DFT results

Compound, Case, Functional, Remark, Result
amorphous In-Ga-Zn oxide (In:Ga:Zn = 1:3:6), "Zn atom (bonded to 4 O; 2.95 Å from the defect) at interstitial H (charge -1; as H on metal; nearest metals Zn at 1.6 Å, Zn at 1.7 Å, Zn at 2.9 Å, Zn at 3.1 Å and Zn at 3.2 Å)", DFT (r2SCAN), such values missed their lab check; a learned potential made the glass; usually not the lowest form at this charge; includes a lasting rearrangement of the glass, ⁶⁷Zn quadrupole coupling C_Q (eQV_zz/h) 25.0 MHz; EFG asymmetry parameter η 0.45
amorphous In-Ga-Zn oxide (In:Ga:Zn = 2:1:3), "Zn atom (bonded to 4 O; 3.96 Å from the defect) at an O vacancy (charge 0; the missing O was bonded to 2 In, 1 Ga and 1 Zn; nearest metals In at 1.7 Å, Zn at 1.9 Å, Ga at 2.1 Å, In at 2.7 Å and Zn at 3.7 Å)", LAK on r2SCAN geometries, such values missed their lab check; a learned potential made the glass, ⁶⁷Zn quadrupole coupling C_Q (eQV_zz/h) 25.4 MHz
amorphous Ga-Zn oxide (Ga:Zn = 1:1), "Zn atom (bonded to 4 O; 2.11 Å from the defect) at an O vacancy holding one H (charge +1; as H on metal; the missing O was bonded to 1 Ga and 3 Zn; nearest metals Zn at 2.0 Å, Zn at 2.0 Å, Ga at 2.1 Å, Zn at 2.1 Å and Ga at 3.2 Å)", HSE06 on r2SCAN geometries, "such values missed their lab check; a learned potential made the glass; the sign means little, as η is near 1", ⁶⁷Zn quadrupole coupling C_Q (eQV_zz/h) -23.5 MHz
amorphous In-Zn oxide (In:Zn = 2:1), "Zn atom (bonded to 5 O; 3.82 Å from the defect) at an O vacancy (charge 0; the missing O was bonded to 3 In and 1 Zn; nearest metals Zn at 1.8 Å, In at 1.8 Å, In at 2.5 Å, In at 2.7 Å and Zn at 3.8 Å)", DFT (r2SCAN), such values missed their lab check; a learned potential made the glass, ⁶⁷Zn quadrupole coupling C_Q (eQV_zz/h) -18.5 MHz; EFG asymmetry parameter η 0.61
non-crystalline In–Ga–Zn oxide with [In]:[Ga]:[Zn] = 5:1:6, "Zn atom (bonded to 4 O; 3.09 Å from the defect) at an O vacancy holding two H (charge +2; as one H on metal and a hydroxyl; the missing O was bonded to 2 In and 1 Ga; nearest metals Ga at 1.8 Å, In at 2.3 Å, In at 2.4 Å, Zn at 3.4 Å and Zn at 3.7 Å)", HSE06 on r2SCAN geometries, such values missed their lab check; a learned potential made the glass, ⁶⁷Zn quadrupole coupling C_Q (eQV_zz/h) 27.6 MHz
amorphous In-Zn oxide (In:Zn = 1:1), "Zn atom (bonded to 3 O and 1 H; to 4 O without the defect; 1.64 Å from the defect) at interstitial H (charge -1; as H on metal; nearest metals Zn at 1.6 Å, Zn at 1.6 Å, In at 2.9 Å, In at 2.9 Å and In at 3.2 Å)", DFT (r2SCAN), "such values missed their lab check; a learned potential made the glass; usually not the lowest form at this charge; includes a lasting rearrangement of the glass; the sign means little, as η is near 1", ⁶⁷Zn quadrupole coupling C_Q (eQV_zz/h) -12.6 MHz; EFG asymmetry parameter η 0.95
amorphous In-Ga-Zn oxide (In:Ga:Zn = 3:1:2), "Zn atom (bonded to 5 O; 3.79 Å from the defect) at an O vacancy holding one H (charge +1; as H on metal; the missing O was bonded to 3 In and 1 Ga; nearest metals Ga at 1.9 Å, In at 2.2 Å, In at 2.3 Å, In at 2.7 Å and Zn at 3.0 Å)", HSE06 on r2SCAN geometries, "such values missed their lab check; a learned potential made the glass; the sign means little, as η is near 1", ⁶⁷Zn quadrupole coupling C_Q (eQV_zz/h) -15.2 MHz
amorphous In-Zn oxide (In:Zn = 1:5), "Zn atom (bonded to 5 O at 1.95 to 2.49 Å), defect-free, quenched sample 6", LAK on r2SCAN geometries, "such values missed their lab check; a learned potential made the glass; the sign means little, as η is near 1", ⁶⁷Zn quadrupole coupling C_Q (eQV_zz/h) 17.0 MHz
amorphous oxide of Ga and Zn in the atomic ratio 5:1, "Zn atom (bonded to 4 O; 3.19 Å from the defect) at interstitial H (charge -1; as H on metal; nearest metals Ga at 1.5 Å, Zn at 2.1 Å, Ga at 2.5 Å, Ga at 2.8 Å and Ga at 2.9 Å)", LAK on r2SCAN geometries, such values missed their lab check; a learned potential made the glass; usually not the lowest form at this charge, ⁶⁷Zn quadrupole coupling C_Q (eQV_zz/h) 10.0 MHz
amorphous oxide of In and Zn in the atomic ratio 1:3, "Zn atom (bonded to 4 O at 1.98 to 2.03 Å), non-defective cell, melt-quench realization 7", LAK on r2SCAN geometries, "such values missed their lab check; a learned potential made the glass; the sign means little, as η is near 1", ⁶⁷Zn quadrupole coupling C_Q (eQV_zz/h) 10.4 MHz
amorphous oxide of Ga and Zn in the atomic ratio 2:1, "Zn atom (bonded to 3 O; to 4 O without the defect; 3.65 Å from the defect) at interstitial H (charge -1; as H on metal; nearest metals Ga at 1.5 Å, Zn at 2.2 Å, Ga at 2.7 Å, Ga at 3.2 Å and Zn at 3.7 Å)", DFT (r2SCAN), such values missed their lab check; a learned potential made the glass; usually not the lowest form at this charge, ⁶⁷Zn quadrupole coupling C_Q (eQV_zz/h) 49.1 MHz; EFG asymmetry parameter η 0.72
amorphous In-Ga-Zn oxide (In:Ga:Zn = 1:4:1), "Zn atom (bonded to 4 O; 2.77 Å from the defect) at an O vacancy with one H 2.5 Å away (charge +1; as H on metal; the missing O was bonded to 3 Ga; the metals nearest to the vacant site are Ga at 1.8 Å, Ga at 2.2 Å, Ga at 2.3 Å, Zn at 2.8 Å and Ga at 3.1 Å)", HSE06 on r2SCAN geometries, such values missed their lab check; a learned potential made the glass, ⁶⁷Zn quadrupole coupling C_Q (eQV_zz/h) 26.7 MHz
amorphous oxide of Ga and Zn in the atomic ratio 1:2, "Zn atom (bonded to 4 O; 3.49 Å from the defect) at an O vacancy (charge 0; the missing O was bonded to 1 Ga and 3 Zn; nearest metals Zn at 1.6 Å, Zn at 1.7 Å, Ga at 1.8 Å, Zn at 2.3 Å and Zn at 3.5 Å)", LAK on r2SCAN geometries, such values missed their lab check; a learned potential made the glass, ⁶⁷Zn quadrupole coupling C_Q (eQV_zz/h) -22.0 MHz
amorphous oxide of In and Zn in the atomic ratio 1:2, "Zn atom (bonded to 4 O; 2.89 Å from the defect) at an O vacancy (charge 0; the missing O was bonded to 2 In and 1 Zn; nearest metals In at 1.6 Å, Zn at 1.6 Å, In at 2.1 Å, Zn at 2.9 Å and Zn at 3.2 Å)", HSE06 on r2SCAN geometries, such values missed their lab check; a learned potential made the glass, ⁶⁷Zn quadrupole coupling C_Q (eQV_zz/h) -20.3 MHz
amorphous oxide of Ga and Zn in the atomic ratio 1:5, "Zn atom (with a share of the trapped electrons; neighbours O at 1.96, 2.06 and 2.20 Å; nearest metal Zn at 2.42 Å; 2.44 Å from the defect) at interstitial H (charge -1; as a hydroxyl; nearest metals Zn at 2.3 Å, Zn at 2.3 Å, Zn at 2.4 Å, Zn at 2.6 Å and Zn at 2.9 Å)", HSE06 on r2SCAN geometries, "such values missed their lab check; a learned potential made the glass; it may ionize in a larger cell; metals trap two of the electrons, and in HSE06 such forms are almost never as stable as charge +1; includes a lasting rearrangement of the glass", ⁶⁷Zn quadrupole coupling C_Q (eQV_zz/h) -25.6 MHz; EFG asymmetry parameter η 0.68
non-crystalline In–Ga–Zn oxide with [In]:[Ga]:[Zn] = 1:1:4, "Zn atom (bonded to 5 O; 2.43 Å from the defect) at interstitial H (charge +1; as a hydroxyl; nearest metals Zn at 2.4 Å, Zn at 2.4 Å, Zn at 2.4 Å, Zn at 2.6 Å and In at 2.7 Å)", LAK on r2SCAN geometries, such values missed their lab check; a learned potential made the glass; includes a lasting rearrangement of the glass, ⁶⁷Zn quadrupole coupling C_Q (eQV_zz/h) 22.7 MHz
amorphous In-Ga-Zn oxide (In:Ga:Zn = 1:1:2), "Zn atom (bonded to 4 O; 3.97 Å from the defect) at interstitial H (charge -1; as a hydroxyl; nearest metals Zn at 2.5 Å, Ga at 2.5 Å, Zn at 2.6 Å, Ga at 2.7 Å and Zn at 2.8 Å)", DFT (r2SCAN), "such values missed their lab check; a learned potential made the glass; metals trap two of the electrons, and in HSE06 such forms are almost never as stable as charge +1; includes a lasting rearrangement of the glass", ⁶⁷Zn quadrupole coupling C_Q (eQV_zz/h) 12.8 MHz; EFG asymmetry parameter η 0.80
amorphous InGaZnO4 of low density (5.24 g/cm³), "Zn atom (bonded to 4 O; 3.49 Å from the defect) at an O vacancy with one H 2.3 Å away (charge +1; as H on metal; the missing O was bonded to 1 In, 1 Ga and 1 Zn; the metals nearest to the vacant site are In at 2.1 Å, Zn at 2.4 Å, Ga at 3.3 Å, In at 3.5 Å and Zn at 3.7 Å)", DFT (r2SCAN), such values missed their lab check; a learned potential made the glass; includes a lasting rearrangement of the glass, ⁶⁷Zn quadrupole coupling C_Q (eQV_zz/h) 23.8 MHz; EFG asymmetry parameter η 0.87
non-crystalline In–Ga–Zn oxide with [In]:[Ga]:[Zn] = 1:3:2, "Zn atom (bonded to 4 O; 3.34 Å from the defect) at an O vacancy (charge 0; the missing O was bonded to 2 In and 1 Ga; nearest metals In at 1.3 Å, In at 1.8 Å, Ga at 2.9 Å, Zn at 3.3 Å and Zn at 3.5 Å)", LAK on r2SCAN geometries, such values missed their lab check; a learned potential made the glass, ⁶⁷Zn quadrupole coupling C_Q (eQV_zz/h) 31.2 MHz
amorphous oxide of In and Zn in the atomic ratio 5:1, "Zn atom (bonded to 5 O at 2.00 to 2.32 Å), non-defective cell, melt-quench realization 7", LAK on r2SCAN geometries, such values missed their lab check; a learned potential made the glass, ⁶⁷Zn quadrupole coupling C_Q (eQV_zz/h) 25.2 MHz